CF2 adsorbed on Ge(100)-(2×1), with one H on each dimer atom, coverage 0.78 per nm², intact by r2SCAN+rVV10 (remark: at best metastable, as a reacted form is lower in r2SCAN+rVV10) -> min. d(C–H), adsorbate C to surface H 1.23 Å, largest change in carbon-fluorine bond length on adsorption 0.037 Å